Computed values

Within vdW-DF3-opt1, Cs2CuAgO2 (Fmmm) is found to have an energy of mixing from CsAgO and CsCuO in the I4/mmm structure of -6.646 meV/atom.
Within r2SCAN+D3(BJ), orthorhombic Cs₄CuAg₃O₄ (#42) is found to have an energy of mixing from CsAgO and CsCuO in the I4/mmm structure of -0.371 meV/atom.
Within vdW-DF3-opt1, orthorhombic Cs₄Cu₃AgO₄ (#42) is found to have an energy of mixing from CsAgO and CsCuO in the I4/mmm structure of -0.241 meV/atom.